DFT results

[r²SCAN] W segregated at the Σ9 (221)[1-10] symmetric tilt grain boundary in fcc Cu, replacing Cu at the most open boundary site, coverage of one solute atom per 0.77 nm² (remark: this method missed its lab check): segregation energy from a substitutional site in bulk Cu (negative if bound) = -0.12 eV